First-principles data

At the r2SCANh level, InZnSiN3 (Cc) shows a calculated band-gap energy of 2.72 eV. At the DFT-LDA level, the (001) MnSe surface (Fm-3m) (film thickness 10.2 Å) shows a WF of 4.34 eV.